{"formula": "LiPbRhZr", "sg": "No. 216", "xc": "BLYP", "bulk modulus K [GPa]": 99}